Calculated properties

RS-DDH predicts that a hafnium atom occupying a zirconium lattice site (HfZr) in zircon (ZrSiO<sub>4</sub>) (1 out of 8) has a theoretical maximum bandgap in the neighbourhood of the Fermi energy of 7.301 eV and a theoretical electronic gap between occupied and empty levels of 7.301 eV. In the lab, undoped ZrSiO4 (body-centred tetragonal, I41/amd) shows a band gap of 6.5 eV (approximate).
HSE06 predicts that AlGaMgSeS<sub>2</sub>Te [#1] has a crystallographic density D<sub>x</sub> of 3.643 g/cm³, a mean distance to the closest neighbouring atom of 2.366 Å, a lattice parameter along the a axis of 5.670 Å, a cell parameter along the b axis of 5.920 Å, a cell parameter along the c axis of 6.567 Å and an average bond length from Se to its 3 closest atoms of 2.465 Å.
LDA predicts that the (110) surface of AuO [P21/c] (7.8 Å film) (remark: doubtful: it includes the strain energy of another functional's geometry) has a surface energy per unit area of 1.26 J m-2.
r2SCAN predicts that the (101) surface plane of Pd<sub>2</sub>Pt<sub>4</sub>Mg<sub>2</sub>B [#139] (13.9-Å-thick slab) has a work function of 4.97 eV.
r2SCAN gives Mo<sub>10</sub>Ta [#12] an average DOS within approximately ±0.4 eV of the Fermi level of 0.547 states/eV per atom.
r2SCAN predicts that a neutral Ta vacancy (11-fold site) in a sheet of Ta2Te3 (30-atom cell) has a vertical distance between the top and bottom atoms of 4.215 Å, an average outward relaxation of the first-neighbor shell around the defect of 0.043 Å and a largest host-atom relaxation distance of 0.352 Å.
PBEsol predicts that an antimony atom occupying a molybdenum lattice site (SbMo) in MoLa<sub>2</sub>O<sub>5</sub> [#87] (1 out of 4) has a substitution energy of 2.14 eV.
HSE06 predicts that TlHgRbCl<sub>6</sub> [#149] (remark: doubtful: it includes the strain energy of another functional's geometry) has an E<sub>form</sub> of -1.03 eV/atom.
HSE06 predicts that Al<sub>3</sub>V<sub>2</sub> [#83] has a theoretical bandgap of 0.00 eV.
HSE06 gives the (100) surface plane of Rh<sub>7</sub>V<sub>3</sub> [#12] (13.3-Å-thick slab) an average DOS within approximately ±0.2 eV of the Fermi level of 0.559 states/eV per atom.
HSE06 gives a (100) film of Pt<sub>4</sub>BaSi<sub>4</sub> (thickness ≈ 13 Å, indices referred to the ordered cell, Pd substituted for the outermost Pt) a theoretical bandgap of 0.00 eV.
PBEsol gives NiCuBaF<sub>6</sub> [#5] a strong-absorption onset (α = 10 μm⁻¹) of 4.861 eV, a reflectivity R(λ = 589 nm) of 5.294 %, a RI at 589 nm of 1.597, an absorption index k at 589 nm of 0.015, a RI at 193 nm of 1.671 and an absorption index k at 193 nm of 0.209.
r2SCAN gives a zinc atom occupying a copper lattice site (ZnCu) (site 3 of 6) in Cu<sub>2</sub>Ag [#8] (1 out of 24) an average DOS within approximately ±0.4 eV of the Fermi level of 0.284 states/eV per atom.
PBEsol predicts that the (010) surface plane of Au<sub>3</sub>LaGe [#8] (6.5-Å-thick slab) has a mean distance to the closest neighbouring atom of 2.621 Å, a slab thickness d between the centres of the outermost atoms of 4.719 Å and a closest atom–atom distance of 2.512 Å.
HSE06 gives the (010) surface plane of NiTi<sub>2</sub> [#63] (8.6-Å-thick slab) a work function of 3.62 eV.
PBEsol predicts that Co<sub>4</sub>CaAs<sub>2</sub> [#136] has a volume of 13.3 Å³/atom.
PET-OMat-S (machine-learned potential) predicts that a silver atom occupying a nickel lattice site (AgNi) in Al<sub>5</sub>NiFe<sub>4</sub> [#123] (1 out of 4) has a substitution energy of 1.43 eV.
r2SCAN gives NbNi5 [P-1] a theoretical bandgap of 0.00 eV.
HSE06 predicts that the (110) surface plane of Au<sub>2</sub>Ba<sub>8</sub>P [#12] (15.9-Å-thick slab) has an average DOS within approximately ±0.2 eV of the Fermi level of 0.803 states/eV per atom.
EAM (force field) gives Ag<sub>5</sub>Pd<sub>5</sub>Mg<sub>2</sub> [#12] (remark: doubtful: it relaxed to a cell whose proportions differ from the given one's by over 8%) a volume of 16.7 Å³/atom.
HSE06 gives PtCo<sub>2</sub>Ni [#156] an average DOS within approximately ±0.4 eV of the Fermi level of 0.456 states/eV per atom, a spin polarisation near the Fermi level of -46.31 % and a largest on-site spin moment of 2.114 μB.
r2SCAN gives NbTaLa<sub>2</sub>O<sub>8</sub> [#3] a theoretical maximum bandgap in the neighbourhood of the Fermi energy of 3.954 eV and a theoretical electronic gap between occupied and empty levels of 3.954 eV.
HSE12 gives the (10-10) surface plane of Ga<sub>3</sub>RhSc<sub>3</sub>Si<sub>2</sub> [#189] (5.7-Å-thick slab) an average DOS within approximately ±0.2 eV of the Fermi level of 0.395 states/eV per atom.
HSE06+D3(BJ) gives Nb<sub>3</sub>S<sub>4</sub> [#164] an average DOS within approximately ±0.4 eV of the Fermi level of 0.226 states/eV per atom.
mBEEF gives the (001) surface plane of Al [#213] (5.2-Å-thick slab) an average DOS within approximately ±0.2 eV of the Fermi level of 0.342 states/eV per atom.
MS1 predicts that a sheet of PbCN<sub>2</sub> [#62] (2 ML) has a theoretical bandgap of 2.06 eV.
vdW-DF3-opt1 gives TaSi<sub>2</sub>C<sub>3</sub> [#36] an average DOS within approximately ±0.4 eV of the Fermi level of 0.264 states/eV per atom.
PBEsol predicts that Al<sub>2</sub>Nb<sub>3</sub> [#127] has a bulk elastic modulus of 167 GPa.
HSE12s gives TiAuAl [P63/mmc] an average DOS within approximately ±0.2 eV of the Fermi level of 0.520 states/eV per atom.
PBEsol gives a (0001) film of Bi<sub>2</sub>Ti<sub>6</sub>N (thickness ≈ 14 Å, indices referred to the ordered cell, Sb substituted for the outermost Bi) an average DOS within approximately ±0.2 eV of the Fermi level of 1.247 states/eV per atom, a spin polarisation near the Fermi level of -2.02 % and a largest on-site spin moment of 0.229 μB.
r2SCAN+SOC gives Pt<sub>3</sub>RuZr<sub>2</sub>Si<sub>4</sub> [#115] an average DOS within approximately ±0.4 eV of the Fermi level of 0.323 states/eV per atom.
OFR2 predicts that RuN<sub>2</sub> [#58] has an E<sub>form</sub> of 0.08 eV/atom.